Calculated properties

## low-density a-InGaZnO₄ model with ρ = 5.53 g·cm⁻³, In atom (bonded to 5 O; to 6 O without the defect; 2.42 Å from the defect) at an O vacancy (charge 0; the missing O was bonded to 1 In, 2 Ga and 1 Zn; nearest metals Zn at 1.5 Å, Ga at 1.7 Å, Ga at 2.3 Å, In at 2.4 Å and Ga at 3.7 Å)
HSE06 on r²SCAN geometries results
remark: such values missed their lab check, which had only other elements; a learned potential made the glass
quadrupole coupling C_Q of ¹¹⁵In: -256 MHz